Cu<sub>2</sub>MnSiSe<sub>4</sub> (I-42m), (001)-plane biaxial strain: +0.8% | SevenNet-0 (machine-learned potential) | energy relative to the unstrained cell: 0.495 meV/atom | mean in-plane stress, positive in tension: 0.453 GPa
Cu2InGaTe4 (I-42m), +1% biaxial strain in the (001) plane | N12 | energy relative to the unstrained cell: 0.942 meV/atom | mean in-plane stress, positive in tension: 0.610 GPa
high-temperature tetragonal niobyl phosphate, (100)-plane biaxial strain: +0.8% | PBEsol | energy relative to the unstrained cell: 1.139 meV/atom | mean in-plane stress, positive in tension: 1.843 GPa
4H-stannic sulfide, +1.8% [0001]/[1-100] shear strain | PBEsol+D3 | energy relative to the unstrained cell: 0.294 meV/atom | shear stress: 0.230 GPa
Au<sub>2</sub>In<sub>2</sub>Sb (P-3m1), uniaxially strained by -1.5% along [11-20] | PET-OMAD-S (machine-learned potential) | energy relative to the unstrained cell: 0.306 meV/atom | uniaxial stress, positive in tension: -0.225 GPa
Pd2Cl5F3 (Cm), -3.6% biaxial strain in the (001) plane | CHGNet 0.3.0 (machine-learned potential) | energy relative to the unstrained cell: 3.357 meV/atom | mean in-plane stress, positive in tension: -0.700 GPa
LaCu<sub>2</sub>Ga<sub>3</sub> (P6/mmm), (10-10)-plane biaxial strain: -1.6% | r2SCAN+SOC (remark: doubtful) | energy relative to the unstrained cell: 4.958 meV/atom
ZnN<sub>6</sub> (P2<sub>1</sub>/c), uniaxially strained by -1.5% along [010] | r2SCAN+D3(BJ) | energy relative to the unstrained cell: 0.232 meV/atom | uniaxial stress, positive in tension: -0.357 GPa
Pb5S2Se2Te (R3m), -2% uniaxial strain along [0001] | MACE-MPA-0 (machine-learned potential) | energy relative to the unstrained cell: 1.395 meV/atom | uniaxial stress, positive in tension: -0.727 GPa
4H-carborundum (P6<sub>3</sub>mc), (10-10)-plane biaxial strain: -1% | r2SCAN | energy relative to the unstrained cell: 3.855 meV/atom | mean in-plane stress, positive in tension: -5.982 GPa
β-Ga2O3 (C2/m), -2.4% uniaxial strain along [100], other dimensions held | GFN1-xTB (tight binding) | energy relative to the unstrained cell: 3.576 meV/atom | uniaxial stress, positive in tension: -4.439 GPa
indium monoantimonide-I, uniaxially strained by +2.4% along [001] | BEEF-vdW | energy relative to the unstrained cell: 2.181 meV/atom | uniaxial stress, positive in tension: 0.811 GPa
NaSr<sub>2</sub>LaSe<sub>4</sub> (P2/m), (001)-plane biaxial strain: -0.5% | MS1 | energy relative to the unstrained cell: 0.475 meV/atom | mean in-plane stress, positive in tension: -0.389 GPa
SnSi7 (P3m1), +3.6% biaxial strain in the (0001) plane | GFN1-xTB (tight binding) | energy relative to the unstrained cell: 26.26 meV/atom | mean in-plane stress, positive in tension: 4.690 GPa
NiPdAg<sub>2</sub>O<sub>4</sub> (P2/m), +2% (001) biaxial strain, out-of-plane dimension fixed | PBEsol | energy relative to the unstrained cell: 9.368 meV/atom | mean in-plane stress, positive in tension: 5.811 GPa
Al<sub>2</sub>Se<sub>2</sub>Te (I4<sub>1</sub>md), uniaxially strained by -3% along [100] | r2SCAN | energy relative to the unstrained cell: 4.995 meV/atom | uniaxial stress, positive in tension: -1.859 GPa